Simulation summary

Formula  Symmetry  System  Functional  Result
NiAs-type TiAs  -  (10-10) surface plane  r²SCAN  r2SCAN molecular adsorption energy of NH$_{3}$ -1.18 eV
ruthenium gallium antimonide Ru$_{3}$Ga$_{2}$Sb$_{5}$  No. 139  -  r2SCAN+rVV10  formation energy per atom -0.16 eV per atom